Simulation summary

With PET-MAD-S 1.6 (machine-learned potential), we obtain for Au3 K1 Na2 P2 in R-3m an energy of formation of -0.52 eV per atom. With r²SCAN-L, we obtain for Al2 Cs1 Rb1 S4 in C2 a mean electron mass of 0.36 electron masses.